Computed values

When AlCoLiTa(1 1 0) surface in F-43m, no. 216 (4.2 Å thick) is calculated with DFT-LDA (remark: doubtful: it includes the strain energy of another functional's geometry), the surface energy per unit area is 2.29 J/m². We ran HSE on BaGeO6Os(11-20) surface in P312, no. 149 (5.2 Å thick) and found that its surface energy per unit area is 0.22 J/m².